| compound | theory | singlet energy relative to the triplet [eV] |
|---|---|---|
| NV⁻ in strained 3C-SiC (back-site C, ε = (−1.1, −2, −2)%) | r2SCAN energies of spin-polarised determinants | 0.12 |
| NV⁻ in diamond at (+0.2, +2, 0)% strain | r2SCAN energies of spin-polarised determinants | 0.27 |